[r²SCAN] ZrTi2Ni9 [R-3m]: vibrational free energy (50 K) = 38 meV/atom, vibrational free energy (100 K) = 36 meV/atom, vibrational free energy (200 K) = 23 meV/atom, vibrational free energy (298 K) = -1 meV/atom, vibrational free energy (600 K) = -115 meV/atom, vibrational free energy (1000 K) = -326 meV/atom